DFT results

1. Ga₂TeSe, neutral v_Se in a sheet, 32-atom supercell, elemental reference states: DFT-LDA (remark: doubtful: it includes the strain energy of another functional's geometry) E_form 2.8 eV